Q: What does DFT (PBEsol) give for monoclinic Hf₂Ru₃Ni₄ (C2/m)?
A: The N(E) within ~0.2 eV of EF is 0.801 states/eV per atom.